Computed values

At the r²SCAN level, an O atom (bonded to 1 Ga and 3 Zn; 3.65 Å from the defect) at interstitial H (charge +1; as a hydroxyl; nearest metals Ga at 2.4 Å, Ga at 2.5 Å, Zn at 2.8 Å, In at 3.4 Å and Zn at 3.5 Å) in a-In–Ga–Zn–O with cation ratio In:Ga:Zn = 1:3:6 (remark: not checked against measurements; a learned potential made the glass; without the cell's charged background, about 0.2 eV higher per unit of positive charge; with the core hole its sign may differ) shows an initial-state O 1s core-level shift (CLS) from the mean O binding energy in the defect-free film of 0.34 eV and an O 1s binding energy shift without final-state effects, relative to the same atom in the absence of the defect of 0.03 eV.

At the r²SCAN level, an O atom (bonded to 3 Ga; 2.90 Å from the defect) at an O vacancy holding one H (charge -1; as H on metal; the missing O was bonded to 1 In and 2 Ga; nearest metals Ga at 1.8 Å, In at 2.1 Å, Ga at 2.4 Å, In at 3.0 Å and Ga at 3.6 Å) in a-In-Ga-O (cation ratio In:Ga = 1:2) (remark: not checked against measurements; a learned potential made the glass; it may ionize in a larger cell; metals trap two of the electrons, and in HSE06 such forms are almost never as stable as charge +1; without the cell's charged background, about 0.2 eV higher per unit of positive charge; with the core hole its sign may differ) shows an initial-state O 1s core-level shift (CLS) from the mean O binding energy in the defect-free film of -0.19 eV and an O 1s binding energy shift without final-state effects, relative to the same atom in the absence of the defect of -0.25 eV.